{"compound": "Ag interstitial near the amorphous Al2O3/amorphous InGaZn4O7 interface", "system": "in a-InGaZn4O7, 0.1 Å from interface 1, nearest neighbours 4 O (q = +3) and 4 O + 1 Zn (q = +1)", "method": "TASK", "remark": "one site in one model; shallow levels aren't counted; includes a wider rearrangement of the stack; the defect moves or rebonds away from this site", "Fermi-level-independent charge state in the band gap of amorphous InGaZn4O7 [e]": 1}